Computed values

The reaction O-H* + Hf(NMe2)4 → O-Hf(NMe2)3* + HNMe2 (Hf(NMe2)4 = tetrakis(dimethylamido)hafnium) at a full inhibitor layer of acetic acid (bound by AcOH + OH* → C2H3O2* + H2O; 3.4 per nm²), less one molecule per cell, on OH-terminated amorphous SiO₂ (4.1 OH nm⁻²) (slab cell with a surface area of 1.45 nm²) was studied in r²SCAN+rVV10 (remark: not checked against measurements; one patch of a glass that a learned potential made; the slab has a lower form), where its reaction energy before product desorption, relative to the separated reactants equals -2.41 eV and its reaction energy from the separated reactants to the separated products equals -1.39 eV.

surface decomposition of CH₃CHCH₂* to CH₃CHCH* + H* on the Si termination of NbSi₂(101̄2) was studied in r²SCAN+rVV10//rev-vdW-DF2 (remark: not checked against measurements), where its ΔE_r (each adsorbed species calculated separately) equals -0.25 eV.

Within rev-vdW-DF2, BHOC(CH₃)(CHC(CH₃)(O))* → acac* + BH* on Ir(111) (acac: acetylacetonate) (remark: not checked against measurements) is found to have a ΔE_r (each adsorbed species calculated separately) of 0.06 eV.

Within r²SCAN+rVV10//rev-vdW-DF2, SiBrCH₃(ads) → CH₃(ads) + SiBr(ads) on Mo₃Si(110) with Si termination (remark: not checked against measurements) is found to have a ΔE_r (each adsorbed species calculated separately) of 0.29 eV.

Within r²SCAN on r²SCAN+rVV10 geometries, the reaction Hf-O + HCl → Hf-Cl + H-O of one molecule with one Hf-O bond in amorphous HfSiO4 (at one 2 Å bond picked for a low transition state, with the attacked Hf bonded to 6 O, and the leaving O to 1 Si and 1 Hf at an angle of 164° to the bond) (remark: the same calculation in r2SCAN+rVV10 missed its lab check on reaction energies; a learned potential made the glass; other bonds change too; the search is unsure in glasses with a metal; the molecule falls apart with no barrier; the attacked bond doesn't fully break) is found to have an energy of reaction from the separated gas molecule and glass, negative when energetically favored of -0.65 eV.

The reaction C5H7O2* + H* → Hacac at a full inhibitor layer of acetylacetone (enol) (bound by Hacac + OH* → C5H7O2* + H2O; 2.8 per nm²) on OH-covered Cu₂O(100) (5.6 bridging OH per nm²), a model for native Cu oxide (slab cell with a surface area of 1.43 nm²) was studied in r²SCAN+rVV10 (remark: this method missed its lab check on layers' densities and losses), where its E_rxn, adsorbed final state equals 1.74 eV, its reaction energy to the separated products equals 3.04 eV and its energy of desorption of the volatile product equals 1.30 eV.

The reaction benzotriazole → C6H4N3* + H* (by N-H scission) on Mo (110), bare (slab cell with a surface area of 1.12 nm²) was studied in RPBE//r²SCAN+rVV10 (remark: not checked against measurements), where its E(adsorbed products) − E(separated reactants), with the surface annealed equals -2.05 eV.

CHCO(a) → CH(a) + CO(a) on the rhodium (111) surface was studied in RPBE//rev-vdW-DF2 (remark: not checked against measurements), where its ΔE_r (each adsorbed species calculated separately) equals -1.11 eV.

the elementary step CH₂CHCCH₂O* + O* → CHCHCCH₂O* + OH* on Ru(101̄5) was studied in optB88-vdW//rev-vdW-DF2 (remark: not checked against measurements), where its ΔE_r (each adsorbed species calculated separately) equals 0.03 eV.

the dissociation of adsorbed MoOCl₄ into adsorbed MoCl₄ and O on Mo/N-terminated β-Mo₂N(001) was studied in r²SCAN+rVV10//rev-vdW-DF2 (remark: this method puts whole depositions too far uphill; may include the slab's own magnetism), where its ΔE_r (each adsorbed species calculated separately) equals -0.52 eV.

The reaction Br* + H* → HBr(g) (recombinative desorption) at two neighbouring atoms of a step's edge (Si-Br and Si-H) on 4H-polytype SiC, (0001̄) surface with bilayer steps, remaining dangling bonds terminated by H (lateral cell area of 2.62 nm²) was studied in RPBE//r²SCAN+rVV10 (remark: not checked against measurements), where its ΔE_r to the adsorbed product state, prior to desorption equals 3.42 eV.

CH₃N(CH₂)NH₂* dissociation to CH₃N(CH)NH₂* + H* at the (0001) surface of cobalt was studied in rev-vdW-DF2 (remark: not checked against measurements), where its ΔE_r (each adsorbed species calculated separately) equals -0.12 eV.

The reaction Hf(NMe2)4 → C8H23HfN4* + H* (by C-H scission; Hf(NMe2)4 = tetrakis(dimethylamido)hafnium) at a full inhibitor layer of hexamethyldisilazane (bound by SiMe3(NHSiMe3) → Si2C6H18N* + ½ H2; 2.0 per nm²) on W (110), bare (slab cell with a surface area of 1.48 nm²) was studied in optB88-vdW//r²SCAN+rVV10 (remark: not checked against measurements; a product has no bond to the surface, and might desorb; the inhibitors move aside, over an unknown barrier), where its reaction energy before product desorption, relative to the separated reactants equals -0.23 eV.

Within optB88-vdW//rev-vdW-DF2, Ti(cyclo[CCHCHCHCH])Cl₃* → TiCl₃* + cyclo[CCHCHCHCH]* on the N/Ti-terminated TiN(100) surface (remark: this method puts whole depositions too far uphill) is found to have a ΔE_r (each adsorbed species calculated separately) of 1.64 eV.

the reaction CH₂CO* → CH₂* + CO* on Ni-terminated δ-Ni₂Si(100) (axes b < a < c) was studied in optB88-vdW//rev-vdW-DF2 (remark: not checked against measurements), where its ΔE_r (each adsorbed species calculated separately) equals -0.58 eV.

Within rev-vdW-DF2, CH₂C(ads) → CHC(ads) + H(ads) on IrAl(110) with mixed Al/Ir termination (remark: not checked against measurements) is found to have a ΔE_r (each adsorbed species calculated separately) of -0.04 eV.